According to DFT-PBEsol, SrAgO2 in Cmmm has a ΘD (elastic) of 334.6 K.
According to SOGGA11, AgIn2AsS2 in I-4m2 has a ΘD (elastic) of 212.4 K.
At the DFT-PBEsol level, RbMgP in P4/nmm shows a ΘD (elastic) of 284.7 K.
At the DFT-HSE06 level, TiCu2 in P6/mmm shows a ΘD (elastic) of 404.9 K.
At the PBE0 level, Zr5SiN8 in R-3m shows a ΘD (elastic) of 542.1 K.
According to PET-OMAD-S (machine-learned potential), CaCl2 in Fm-3m has a ΘD (elastic) of 278.4 K.
According to DFT-r2SCAN, Sc3Zr in P4/mmm has a ΘD (elastic) of 304.2 K.
At the DFT-PBEsol level, Cd2Zn in C2/m shows a ΘD (elastic) of 145.5 K.